First-principles data

In the lab, ZnTe (cubic, F-43m) shows an electron affinity of 3.5 eV. DFT-LDA gives a (110) slab of sphalerite-type ZnTe (8.5 Å thick film) an electron affinity of 3.45 eV.

DFT (PBEsol) predicts that Pd substituting for Ag in B11 TiAg (P4/nmm, No. 129) (substituted fraction x = 1/16) has a density of states within about 0.4 eV of the Fermi level of 0.572 states/eV per atom.

DFT (PBE) gives a (110) slab of Fe1 Sc1 Ta1 (Fmmm, No. 69) (9.0 Å thick film) (remark: doubtful) a work function of 3.68 eV.

SevenNet-l3i5 (machine-learned potential) gives Hf1 O8 Si2 Zr1 (Cmmm, No. 65) a volume of 10.5 Å³ per atom.

DFT (PBE) gives a two-dimensional crystal of Nb1 S1 Se1 (P63mc, No. 186) (1-layer) (remark: doubtful) a work function of 5.81 eV.

r2SCAN meta-GGA predicts that Pb substituting for In in Sr2Pd2In (C2/c) (12.5% Pb) has a lattice constant a of 10.49 Å, a lattice constant b of 6.046 Å, a lattice constant c of 8.369 Å, a mean distance from the doped site to its 4 nearest neighbours of 2.842 Å and a change in volume per atom of 0.324 %.

DFT (PBE) gives Ag substituting for Cu in SrCu3Sn4O12 (Im-3) (1 in 6) (remark: doubtful) a net spin moment of the cell of 4 μB.

r2SCAN meta-GGA gives a neutral vacant Si site (next to 4 Si and 4 Zr) in C49 ZrSi2 (30-atom supercell) a mean outward shift of the defect site's first shell of neighbours of 0.013 Å and a largest shift of a host atom of 0.057 Å.

PET-OMat-S (machine-learned potential) gives zincblende SiGe a bulk modulus of 72 GPa.

DFT-LDA predicts that a two-dimensional crystal of 3R-NbS2 (R3m, No. 160) (1-layer) has a density of states within about 0.2 eV of the Fermi level of 0.854 states/eV per atom.

DFT (PBE) predicts that Ge1 O8 Si2 Sn1 (P1, No. 1) has a density of 2.982 g/cm³, a mean distance to the nearest neighbour of 1.711 Å, a lattice constant a of 5.200 Å, a lattice constant b of 5.244 Å, a lattice constant c of 8.799 Å and a mean distance from Sn to its 4 nearest neighbours of 1.958 Å.

r2SCAN meta-GGA gives Hf1 O7 Y2 Zr1 (Imma, No. 74) a calculated band gap of 3.43 eV.

r2SCAN meta-GGA predicts that C5 Ta4 Zr1 (C2/m, No. 12) has a density of states within about 0.4 eV of the Fermi level of 0.275 states/eV per atom.

PET-OMAD-S+D3(BJ) (machine-learned potential) gives Bi2 S3 Sb2 Te3 (Cm, No. 8) a volume of 27.2 Å³ per atom.

MACE-MPA-0 (machine-learned potential) predicts that In substituting for Sn in Ti2CSn MAX phase (+1.6% biaxial strain in the (0001) plane (indexed on the ordered cell), 1 in 8) has a substitution energy of 0.25 eV.

DFT (PBEsol) gives the (010) surface of OsSbSe (P21/c) (6.3 Å film) a calculated band gap of 0.20 eV.